First-principles data

At the r2SCAN+U level, melilite-type Eu2MnSi2O7 shows an electron effective mass in the ab plane of 0.52 m_0 and an electron effective mass along the c axis of 0.59 m_0.